Within GFN1-xTB (tight binding), CuPt-ordered In2PAs (R3m) is found to have a shear modulus (Hill average) of 19.30 GPa, a Young's modulus (Hill average) of 52.31 GPa, an elastic constant C11 of 90.08 GPa, an elastic constant C12 of 47.97 GPa, an elastic constant C13 of 42.56 GPa and an elastic constant C33 of 95.71 GPa. Within PET-OMat-S (machine-learned potential), Co₄NbTa (P-6m2) is found to have a shear modulus (Hill average) of 98.00 GPa, a Young's modulus (Hill average) of 254.1 GPa, an elastic constant C11 of 369.8 GPa, an elastic constant C12 of 138.7 GPa, an elastic constant C13 of 126.9 GPa and an elastic constant C33 of 348.8 GPa.